At the r2SCAN on HSE06 geometries level, a vacant nitrogen site next to magnesium substituting for boron in h-boron nitride [No. 194] (at the measured lattice, charge +1, spin 1/2, about Cs symmetry, nucleus: N with 3 B at 1.44 to 1.45 Å, 2.45 Å from the atom with the most spin, mean of 2 alike) (remark: in a test radical the isotropic part was over 25% off the all-electron value) shows an isotropic ¹⁴N hyperfine coupling a of 5.83 MHz and an axial ¹⁴N hyperfine coupling b (A∥ = a + 2b) of 1.85 MHz.
According to PBEsol on HSE06 geometries, lithium substituting for aluminum in wurtzite aluminum nitride [No. 186] (charge -1, spin 1/2, about C3v symmetry, nucleus: N with 3 Al at 1.89 Å and 1 Li at 2.37 Å, with the most spin) has an isotropic ¹⁴N hyperfine coupling a of 14.4 MHz, an axial ¹⁴N hyperfine coupling b (A∥ = a + 2b) of 25.2 MHz, a quadrupole coupling eQVzz/h of ¹⁴N of 3.76 MHz and a net spin on the atom (in its Voronoi cell) of 0.542 electrons.
According to r2SCAN on HSE06 geometries, calcium substituting for gallium next to arsenic substituting for nitrogen in wurtzite gallium nitride (charge +2, spin 1/2, about C1 symmetry, nucleus: N with 4 Ga at 1.94 to 1.97 Å, 3.28 Å from the atom with the most spin) (remark: in a test radical the isotropic part was over 25% off the all-electron value) has an isotropic ¹⁴N hyperfine coupling a of 10.7 MHz and an axial ¹⁴N hyperfine coupling b (A∥ = a + 2b) of 3.53 MHz.
At the DD-PBE0 on HSE06 geometries level, antisite silicon on the nitrogen sublattice next to magnesium substituting for silicon in beta-silicon nitride (charge 0, spin 1/2, on the N site with 3 Si at a mean 1.73 Å, about Cs symmetry, nucleus: N with 3 Si at 1.72 to 1.77 Å, 4.57 Å from the atom with the most spin) shows an isotropic ¹⁴N hyperfine coupling a of 39.2 MHz, an axial ¹⁴N hyperfine coupling b (A∥ = a + 2b) of 4.16 MHz, a quadrupole coupling eQVzz/h of ¹⁴N of -2.01 MHz and a net spin on the atom (in its Voronoi cell) of 0.089 electrons.
According to PBEsol on HSE06 geometries, cobalt substituting for silicon in sinoite (disilicon dinitride oxide) (charge 0, spin 5/2, about C1 symmetry, nucleus: N with 2 Si at 1.71 to 1.72 Å and 1 Co at 1.84 Å, 1.84 Å from the atom with the most spin) has an isotropic ¹⁴N hyperfine coupling a of 8.11 MHz, an axial ¹⁴N hyperfine coupling b (A∥ = a + 2b) of -1.97 MHz and a net spin on the atom (in its Voronoi cell) of 0.431 electrons.
According to DFT-HSE06, F on O's site next to N on O's site in monoclinic ZrO2 [P21/c] (charge +1, spin 1/2, on the O site with 3 Zr at a mean 2.09 Å and the O site with 3 Zr at a mean 2.09 Å, about C1 symmetry, nucleus: N with 3 Zr at 2.13 to 2.20 Å, part of the defect and with the most spin) (remark: this charge is never the stable one) has an isotropic ¹⁴N hyperfine coupling a of 16.7 MHz, an axial ¹⁴N hyperfine coupling b (A∥ = a + 2b) of 36.3 MHz, a quadrupole coupling eQVzz/h of ¹⁴N of 6.37 MHz, a field-gradient asymmetry η of 0.01, a net spin on the atom (in its Voronoi cell) of 0.855 electrons and a net s spin on the atom (in its PAW sphere) of 0.016 electrons.